r2SCAN gives a Ga atom (bonded to 4 O at 1.82 to 1.89 Å) (the lower in coupling of 2 such) in a-InGaZnO4 (low density, 5.53 g/cc) (defect-free, quenched sample 6) (remark: such values missed their lab check; a learned potential made the glass; the sign means little, as η is near 1) a ⁷¹Ga quadrupole coupling constant (C_Q) of 13.8 MHz and a quadrupolar asymmetry parameter η_Q of 0.93.